| compound | symmetry | method | result |
|---|---|---|---|
| LaZrCu | Cmcm | DFT (r2SCAN) | Zr quadrupolar coupling magnitude 23.2 MHz; highest Zr NQR frequency 6.37 MHz; V_zz(Cu) 0.90 ×10²¹ V/m²; EFG asymmetry parameter η at the Cu site 0.10; Cu quadrupolar coupling magnitude 4.80 MHz; highest Cu NQR frequency 2.41 MHz |
| K3Ba2CeO6 | C2/m | DFT (r2SCAN) | Fermi-level density of states 0.89 per eV per atom |
| Ca₃Ga₂Al₄ | C2/m | DFT (r2SCAN) | heat of formation -0.39 eV/atom |
| MgPd₂Al₉ | I4₁/amd | DFT (r2SCAN) | interband part of Im ε(ω) at a photon energy of 0.5 eV 140; interband part of Im ε(ω) at a photon energy of 0.75 eV 114; interband part of Im ε(ω) at a photon energy of 1 eV 74; interband part of Im ε(ω) at a photon energy of 1.25 eV 59; interband part of Im ε(ω) at a photon energy of 1.5 eV 46; interband part of Im ε(ω) at a photon energy of 2 eV 31 |
| Mg2Rh4AlSi | P4/mmm | DFT (r2SCAN) | NN Mg–Rh separation 2.57 Å; NN Rh–Si separation 2.57 Å; NN Rh–Al separation 2.62 Å |
| CuAu₃Ge | P2₁/m | DFT (r2SCAN) | reflectance at a wavelength of 450 nm 62 %; reflectance at a wavelength of 550 nm 65 %; reflectance at a wavelength of 633 nm 68 %; reflectance at a wavelength of 650 nm 68 % |
| Tl₂CoGeO₆ | R3 | r2SCAN+U | Ge quadrupolar coupling magnitude 2.22 MHz; highest Ge NQR frequency 0.370 MHz |
| C₁₂H₁₂CrO₆ | R3 | r2SCAN+rVV10 | electron density-of-states effective mass 14 m₀; effective density of states in the conduction band at 300 K 1.4e+21 cm⁻³; energy separation to the next conduction band 0.00 eV; m*_DOS,h 32 m₀; effective density of states for holes at T = 300 K 4.5e+21 cm⁻³; VB1–VB2 splitting 0.00 eV |